Simulation summary

clean RuO2(110), reaction NH3 → NH2* + H* (dissociative adsorption), slab model with a 1.18 nm² lateral cell
functional: transition-state theory on RPBE//r2SCAN+rVV10
remark: r2SCAN+rVV10 missed its lab check on barriers; its electronic state is in doubt; r2SCAN+rVV10's magnetism here may be an artefact
log10(k/s⁻¹) from the adsorbed state at 100 °C: 5.6
log10(k/s⁻¹) from the adsorbed state at 200 °C: 7.0
log10(k/s⁻¹) from the adsorbed state at 300 °C: 7.9
log10(k/s⁻¹) from the adsorbed state at 400 °C: 8.6

rutile SnO2 (P4_2/mnm, #136), Zn_Sn–Sb_Sn center, charge 0, spin 1/2, about Cs symmetry, nucleus: Sn with 6 O at 2.00 to 2.13 Å, 2.13 Å from the atom with the most spin
functional: r2SCAN on HSE06 geometries
site spin magnetisation (Voronoi-cell integration): -0.007 electrons